Calculated properties

r2SCAN+rVV10 run on Bi4HgS7 [Cm] finished: average volume per atom = 25 A^3/atom
DFT (r2SCAN) run on Ag2FPd [P-6m2, No. 187] finished: average volume per atom = 15 A^3/atom